Crystal & System & Functional & Remark & E$_t$ − E$_v$ (+2/+1), a-La$_2$O$_3$ [eV] \\
\hline
O-vacancy defect near the interface of an amorphous La$_2$O$_3$ film on amorphous HfO$_2$ & 4-coordinated site (all La) in amorphous La$_2$O$_3$, 3.5 Å away from interface 2 & TASK & one site in one model; a nearby site is lower; a lower state of another sort isn't counted; not converged with the cell's size; a lower structure may be missing; the same calculation in HSE06 missed its lab check & 3.22 \\